Within HSE06 ΔSCF on r2SCAN+rVV10 geometries, a Cl atom (bonded to Al) of intact adsorbed AlCl3 on amorphous HfO2 with 6.7 F per nm² (coverage 0.84 per nm²) (remark: not checked against measurements; one small patch, and a learned potential made the glass; the surface is metastable, as it has a lower form) is found to have a chemical shift ΔE<sub>b</sub> of the chlorine 2p3/2 binding energy relative to chlorine bonded to aluminum in AlCl<sub>3</sub> vapour of -0.80 eV.
Within r²SCAN, an In atom (bonded to 6 O; to 5 O without the defect; 2.84 Å from the defect) at two interstitial H from a split H2 (charge 0; as one H on metal and a hydroxyl; the metals nearest to either H are In at 1.8 Å, Ga at 2.6 Å, In at 2.7 Å, In at 2.7 Å and In at 2.8 Å) in amorphous In-Ga oxide (In:Ga = 2:1) (remark: such values missed their lab check, which had only other elements; a learned potential made the glass; the sign means little, as η is near 1) is found to have a ¹¹⁵In quadrupolar coupling constant C_Q of 138 MHz and an EFG asymmetry parameter η of 0.92.
SiCl4 adsorbed on Ni-terminated δ-Ni2Si(100) (axes b < a < c) precovered with 7.6 O per nm² (1.05 nm² cell) was studied in rev-vdW-DF2 (remark: the surface itself rearranges; the layer rearranges into a lower form than its reference; may include a further rebuilding of the surface), where its q<sub>ads</sub> (Bader) equals 0.12 e, its ΔΦ<sub>ads</sub> equals -0.96 eV and its maximum harmonic vibrational wavenumber of the adsorbate equals 615 1/cm.
SiH<sub>2</sub>I<sub>2</sub> adsorbed on Co-precovered (5.4 nm⁻²) Si-terminated CoSi<sub>2</sub>(111) (surface cell area 1.12 nm²) was studied in r2SCAN+rVV10//rev-vdW-DF2 (remark: the same calculation in rev-vdW-DF2 missed its lab check on clean surfaces; may include the slab's own magnetism; an adsorbed state may be short-lived; it may split as it lands), where its energy of adsorption (negative = exothermic) equals -2.98 eV.
Within r²SCAN, the Gd<sub>Ga</sub> defect in Al<sub>7</sub>GaN<sub>8</sub> (#8) (ordered alloy) is found to have a net atomic charge of Gd from Bader analysis, defect charge state 0 of 1.86 e.
The band of the wag of SH2 bonded to Zn (mixed with the rock of SH2 bonded to Zn; the 2nd highest in wavenumber of 3 such; one mode per cell) at the reacting site after the step S-H* + MoO2Cl2 → S-MoO2Cl* + HCl on (110) face of zinc-blende ZnS covered with one H<sub>2</sub>S per outermost zinc atom, with one in three molecules dissociated into SH and H (cell area 1.2 nm²) was studied in rev-vdW-DF2 (remark: not checked against measurements; the product may have lower forms), where its infrared intensity per cell for polarization perpendicular to the surface equals 1.3 km/mol.
The Fe<sub>Si</sub> defect in zinc-blende CSi (3C polytype, charge +2, spin 1, about Td symmetry, nucleus: Si with 4 C at 1.88 to 1.90 Å, 6.17 Å from the atom with the most spin, mean of 12 alike) was studied in HSE (remark: may be spin-contaminated), where its Voronoi spin population of the atom equals -0.001 electrons, its l = 1 component of the spin population in the atom's PAW sphere equals -0.001 electrons and its d-projected spin magnetization within the atom's PAW sphere equals -0.001 electrons.
Within transition-state theory on ωB97M-V//r2SCAN+rVV10, the reaction OH* + NH3 → NH2* + H2O (surface group's replacement) on anatase TiO<sub>2</sub>(001) with a terminal hydroxyl coverage of 4.7 OH/nm² (1.28 nm² surface cell) (remark: not checked against measurements; a barrierless path may exist; the barrier may be largely the molecule's release from another site; the products lie above the transition state) is found to have a log rate (base 10, s⁻¹ per free site) with the gas at 1 Torr as the initial state, at 100 °C of -3.2, a log rate (base 10, s⁻¹ per free site) with the gas at 1 Torr as the initial state, at 200 °C of -2.0, a log rate (base 10, s⁻¹ per free site) with the gas at 1 Torr as the initial state, at 300 °C of -1.3, a log rate (base 10, s⁻¹ per free site) with the gas at 1 Torr as the initial state, at 400 °C of -0.7, a log10(k/s⁻¹) from the adsorbed state at 100 °C of -2.3 and a log10(k/s⁻¹) from the adsorbed state at 200 °C of 0.9.
oxygen vacancy (V_O) in the vicinity of the HfSiO<sub>4</sub>/Si(001) interface (2.7 Å into the amorphous HfSiO4 from interface 1, the upper (001) face of Si against HfSiO4, total charge 0, reaction: the O vacancy + H2 → 2 H on its cations) was studied in r²SCAN (remark: one path at one site in one model; not checked against measurements), where its energy change from the isolated neutral site and gaseous H<sub>2</sub> to the initial state equals 0.14 eV and its transition-state energy, E<sub>TS</sub>, with the bare neutral site and H<sub>2</sub> in the gas phase as the energy zero equals 0.76 eV.
Within PW6B95-D3(BJ)//ωB97X-D3(BJ), the reaction Ti(CH<sub>3</sub>)Cl<sub>3</sub>(g) + SiHCl<sub>3</sub>(g) → Ti(SiCl<sub>3</sub>)(CH<sub>3</sub>)Cl<sub>2</sub>(g) + HCl(g) (remark: not checked against measurements) is found to have an activation enthalpy at 298 K relative to the separated reactants on the singlet surface of 183.9 kJ mol⁻¹.
As diffusion in bulk fcc Rh was studied in r²SCAN (remark: this method missed its lab check), where its energy penalty for substitutional occupancy by As relative to its most stable state there equals 0.00 eV and its ΔE(As_Rh–V_Rh) vs. the lowest-energy As configuration there equals 1.42 eV.
The band of the C-C stretch of CH bonded to two C and Ru (the lower in wavenumber of 2 such; one mode per cell) at the reacting site after the step O-H* + RuCpEt(CO)2 → O-Ru(C5H5)(CO)2* + C2H6 on alpha-cristobalite SiO<sub>2</sub> (101) surface carrying 4.9 × 10¹⁴ single silanols/cm² (cell area 1.6 nm²) was studied in rev-vdW-DF2 (remark: such values missed their lab check in r2SCAN+rVV10; the product may have lower forms), where its harmonic vibrational frequency equals 1105 1/cm.